Computed values

GW (G₀W₀@PBE) run on Li2BrCl in #166, 1/1 superlattice finished: calculated band gap = 7.35 eV
WC run on SrCaN in #10, 1/1 superlattice finished: density of states within about 0.4 eV of the Fermi level = 0.321 states/eV per atom
HSE06 run on GeSb2S4, sheet finished: calculated band gap = 0.47 eV
PBE run on SnGeSi4 in I-4m2, 1 + 1 superlattice finished: bulk modulus = 72 GPa